- rocksalt CaO with 8 Ca replaced by Sr in a supercell of 16 formula units, one quasi-random cell, stress-free: DFT-LDA (remark: not checked against measurements) energy relative to 0.5 rock-salt CaO + 0.5 rock-salt SrO 73.5 meV per formula unit
- amorphous Ta<sub>2</sub>O<sub>5</sub> with one added Ge atom, charge +2, mean over cells' lowest sites: r2SCAN meta-GGA (remark: a learned potential made the glass) Bader charge on the Ge atom 1.40 e, M<sub>tot</sub> 0.0 μ_B
- NbSi<sub>2</sub>(10-12) surface reaction CHC* → C2* + H* (Si-terminated slab, 11.7 at./nm² of preadsorbed Si), 1.53 nm² cell: rev-vdW-DF2 (remark: this method missed its lab check on clean surfaces' barriers; the surface itself rearranges; the layer rearranges into a lower form than its reference; the layer has a lower arrangement that the search missed; the barrier may be too high, as the path starts above the reactants' lowest state; a lower path, on which other bonds change too, may exist) reverse activation energy relative to the separately adsorbed products 1.62 eV
- ferroelectric orthorhombic hafnium dioxide, magnesium at the hafnium position complexed with fluorine at the oxygen position, charge 0, spin 1/2, on the O site with 3 Hf at a mean 2.10 Å, about C1 symmetry, nucleus: O with 3 Hf at 2.02 to 2.21 Å, 2.6 Å from the atom with the most spin: DD-PBE0 on HSE06 geometries (remark: this charge is never the stable one; the electron may be partly the host's own) isotropic hyperfine parameter a for ¹⁷O -12.0 MHz, ¹⁷O anisotropic HFCC A<sub>aniso</sub> (A∥ = A<sub>iso</sub> + 2A_aniso) -12.2 MHz, ¹⁷O nuclear quadrupole coupling e²Qq/h 1.87 MHz, Voronoi spin population of the atom 0.069 electrons
- polar o-HfO<sub>2</sub> co-doped on the cation sublattice with Sr (3.12%) and Ta (6.25%), stress-free, one quasi-random Hf29Ta2SrO64 cell, single domain, axis 1 the long one and 3 along the polarization as counted from fluorite: HSE06 hybrid DFT (remark: not checked against measurements) piezoelectric coefficient e<sub>33</sub> -1.31 C m⁻², piezoelectric coefficient e<sub>31</sub> -2.07 C m⁻², piezoelectric coefficient e<sub>32</sub> -1.43 C m⁻², piezoelectric coefficient e<sub>15</sub> -0.30 C m⁻², piezoelectric coefficient e<sub>24</sub> 0.59 C m⁻²
- AlI<sub>2</sub>* → AlI* + I* step on the (101) face of Al/Cu-terminated θ-CuAl<sub>2</sub>: r2SCAN+rVV10//rev-vdW-DF2 (remark: the same calculation in rev-vdW-DF2 missed its lab check) activation barrier relative to the adsorbed reactant 0.19 eV
- gas-phase conversion of Zr(CH<sub>3</sub>O)<sub>3</sub>Cl to Zr(CH<sub>3</sub>O)<sub>4</sub> via protonolysis by CH<sub>3</sub>OH with release of HCl: ωB97X-D3(BJ) length of the reacting Zr–Cl bond in the first reactant 2.39 Å, first-reactant Mayer bond order for the Zr–Cl bond that undergoes reaction 0.92, Hirshfeld stockholder charge of the first reactant's zirconium atom 0.81 e, internuclear distance of the reacting H–O bond in the second reactant 0.96 Å, H-O Mayer BO (reacting bond, reactant 2) 0.98
- Rh(hfac)(CO)<sub>2</sub>* on Rh(100), hfac: hexafluoroacetylacetonate: r2SCAN+rVV10//rev-vdW-DF2 (remark: the same calculation in rev-vdW-DF2 missed its lab check) adsorption energy ΔE<sub>ads</sub> (exothermic negative) -5.20 eV, ΔE<sub>f</sub> (vs. Rh(s), CH<sub>4</sub>(g), H<sub>2</sub>O(g), HF(g), H<sub>2</sub>(g)) 10.21 eV
- β-Si3N4 in P63/m, Si on N's site next to Si on N's site, in its lowest form at each charge: HSE06 hybrid DFT (remark: the pair may not be bound; not checked against measurements) lowest principal elastic dipole moment at charge +2 and E<sub>F</sub> = E<sub>v</sub> (positive sign: defect expands the lattice) 12.2 eV, intermediate principal component of the defect elastic dipole in charge state +2, Fermi energy at the valence-band maximum, positive for a defect that expands the host 69.4 eV, largest elastic dipole eigenvalue at charge +2, Fermi energy at the valence-band maximum (positive if the lattice expands) 69.4 eV
- bare Al(111), ordered monolayer of the alcohol C10H5F17O (R-OH → RO* + ½ H2, R = 1H,1H,2H,2H-perfluorodecyl), 3.63 molecules per nm², 1 per cell: rev-vdW-DF2 (remark: this kind of calculation missed its lab check; such tilts were far too large) chain tilt with respect to the substrate normal 22 deg
- amorphous In-Zn oxide (In:Zn = 1:3), O atom (bonded to 2 In and 2 Zn at 1.92 to 2.28 Å), defect-free, quenched sample 6: r2SCAN meta-GGA (remark: such values missed their lab check; a learned potential made the glass) ¹⁷O quadrupolar coupling constant C_Q -2.48 MHz, electric field gradient asymmetry parameter 0.24
- reaction in which HO<sub>2</sub>⁻ in water oxidizes the silicon–silicon bond of the Si model cluster SiH(SiH<sub>3</sub>)<sub>2</sub>-SiH<sub>3</sub>, no further explicit waters, etchant at 1 mol/L, an alternative to the lowest path found, multistep oxidation: ωB97M-V/C-PCM//B3LYP-D4 (remark: this method missed its lab check; rough, as a constrained structure stands in for a saddle; with so few waters the barrier may be far off) Gibbs energy of activation at 25 °C taken as the largest increase from the reactants or any preceding minimum 30.3 kJ/mol
- HfO2/SiO2 on Si0.5Ge0.5(001) strained to Si, Si dangling bond (backed by one Ge, one O and one Si) (charge 0; spin moment 1 μB; 0.4 Å into the Si0.5Ge0.5 from the Si0.5Ge0.5/SiO2 interface at the channel's lower face; nearest its centre are Si at 0.0 Å, O at 1.6 Å and Si at 2.3 Å) in a stack: PBEsol on HSE06 geometries (remark: atoms' shifts narrowly missed their lab check; one small model of the interface; the alloy is an ordered stand-in) defect-induced initial-state Si 2p CLS of a single atom at 4.2 Å from the centre of the defect 0.01 eV, defect-induced initial-state Si 2p CLS of a single atom at 4.3 Å from the centre of the defect 0.00 eV, defect-induced initial-state O 1s CLS of a single atom at 4.3 Å from the centre of the defect 0.00 eV
- non-crystalline Ga<sub>2</sub>O<sub>3</sub>, Ga atom (with a share of the trapped electrons; neighbours O at 1.88, 1.90, 2.06 and 2.08 Å; nearest metal Ga at 2.41 Å; 3.46 Å from the defect) at interstitial H (charge -1; as a hydroxyl; nearest metals Ga at 2.4 Å, Ga at 2.6 Å, Ga at 2.6 Å, Ga at 2.7 Å and Ga at 2.8 Å): r2SCAN meta-GGA (remark: a learned potential made the glass; metals trap two of the electrons; includes a lasting rearrangement of the glass) gain ΔN<sub>s</sub> in sphere-integrated s-state occupation, referenced to the same atom in the defect-free system 0.09
- amorphous indium-gallium oxide (3:1 In:Ga), O atom (bonded to 3 In; 2.84 Å from the defect) at an O vacancy (charge 0; the missing O was bonded to 4 In; nearest metals In at 1.5 Å, In at 2.2 Å, In at 2.2 Å, In at 2.5 Å and In at 3.7 Å): r2SCAN meta-GGA (remark: not checked against measurements; a learned potential made the glass; with the core hole its sign may differ) O 1s binding energy shift in the initial-state approximation, relative to the O mean in the pristine film -0.38 eV, ΔE<sub>B</sub>(O 1s, initial state) with respect to the same site in the defect-free cell 0.03 eV
- SiO<sub>2</sub>/Si(001) (model 3), Si atom (bonded to 1 H at 1.47 Å and 3 Si at 2.32 to 2.33 Å; bonded to the added H; 2.1 Å into the Si from the interface) at a Si vacancy with added 3 H (charge -1; 3.3 Å into the Si from the interface) in a stack: PBEsol ΔSCF on HSE06 geometries (remark: atoms' shifts narrowly missed their lab check; one small model of the interface; the frozen core made Si's shifts 12% too large in test molecules) Si 2p BE shift vs. the same atom without the defect -0.37 eV, Si 2p core-level shift in the initial-state approximation, with respect to the same atom in the absence of the defect -0.58 eV, final-state contribution to the Si 2p core-level shift relative to the same atom without the defect 0.21 eV
- glassy HfAl<sub>2</sub>O<sub>5</sub>, reaction Hf-O + NH3 → Hf-NH2 + H-O of one molecule with one Hf-O bond, at one 1.96 Å bond picked for a low product, with the attacked Hf bonded to 6 O, and the leaving O to 2 Hf at an angle of 139° to the bond: PBE0-D3(BJ) on r2SCAN+rVV10 geometries (remark: barely checked against measurements; a learned potential made the glass; other bonds change too; probably about 0.2 eV too low, to judge by coupled cluster on molecules; the search is unsure in glasses with a metal; includes the molecule's move from another atom, where it may react more easily; leaves out any barrier to the bond's final parting) transition-state energy above the molecule's lowest state beside the bond 1.07 eV
- gas-phase ligand exchange Sc(Me-amd)Cp2 + SiH2Cl2 → ScCp2Cl + SiH2ClN(C(CH3)(NCH3))(CH3), Me-amd: N,N'-dimethylacetamidinate: ωB97X-D3(BJ) length of the reacting Sc–N bond in the first reactant 2.18 Å, first-reactant Mayer bond order for the Sc–N bond that undergoes reaction 1.16, Hirshfeld stockholder charge of the first reactant's scandium atom 0.42 e, internuclear distance of the reacting Si–Cl bond in the second reactant 2.04 Å, Si-Cl Mayer BO (reacting bond, reactant 2) 1.18, net atomic charge of Si in the second reactant from Hirshfeld analysis 0.35 e
- O interstitial in amorphous In-Ga-Zn-O (In:Ga:Zn = 1:1:2), at a site where it rests at charge 0 as a peroxide ion, with O bonded to Ga at 1.89 Å, Ga at 1.97 Å, and O bonded to Zn at 2.10 Å, In at 2.14 Å, Fermi level at the conduction band minimum, against ½O2: HSE06 (relaxed in HSE06) (remark: a learned potential made the glass; not checked against measurements, and a related check on crystals missed; one site in one model; includes a lasting rearrangement of the glass) formation energy in charge state -2 -1.51 eV
- amorphous In-Ga-Zn-O (In:Ga:Zn = 2:3:1), Zn atom (with a share of the trapped electrons; neighbours O at 1.90, 1.96 and 2.08 Å; nearest metal Zn at 2.62 Å; 3.04 Å from the defect) at interstitial H (charge -1; as a hydroxyl; nearest metals Ga at 2.3 Å, In at 2.8 Å, In at 2.8 Å, In at 2.9 Å and Ga at 2.9 Å): r2SCAN meta-GGA (remark: a learned potential made the glass; metals trap two of the electrons, and in HSE06 such forms are almost never as stable as charge +1; includes a lasting rearrangement of the glass) gain ΔN<sub>s</sub> in sphere-integrated s-state occupation, referenced to the same atom in the defect-free system 0.06
- transition state of the gas-phase protolysis Rh(EtCp)(chd) + HCl → Rh(chd)Cl + EtCpH, singlet path; EtCpH: 1-ethylcyclopentadiene, chd: 1,3-cyclohexadiene: ωB97X-D3(BJ) Rh-C distance (breaking bond) 2.22 Å, Rh-C Mayer bond order (breaking bond) 1.55, H-Cl distance (breaking bond) 1.93 Å, H-Cl Mayer bond order (breaking bond) 0.28, bond-forming Rh···Cl distance 3.47 Å, Mayer bond order between the bond-forming Rh and Cl atoms 0.12
- Ruddlesden-Popper Sr5Ti4O13 with 2 Pb for Sr in 2 formula units, lowest arrangement found, stress-free, space group P-1: r2SCAN+rVV10 (remark: not checked against measurements) O-projected weight of the valence band edge 0.68, Pb-projected weight of the valence band edge 0.28, titanium character of the conduction-band-edge states 0.93
- hafnium orthosilicate (HfSiO<sub>4</sub>) in I4<sub>1</sub>/amd, hydrogen interstitial complexed with yttrium at the hafnium position, charge 0, atom: Si with 4 O at 1.60 to 1.69 Å, 2.2 Å from the defect: r2SCAN meta-GGA ground-state Bader charge of Si 3.18 e, Δq<sub>Bader</sub>(Si) relative to the pristine bulk -0.01 e
- ruthenium aluminide (RuAl) in Pm-3m, randomly placed Sn atoms on Al sites, 25.0 per 100 lattice sites, or 50% of the Al sites: GGA-PBEsol crystal density 9.82 g cm⁻³, ΔV/V<sub>0</sub> vs. the defect-free crystal with equal site count (uncertainty ≥ 0.5 percentage points) 11.5 %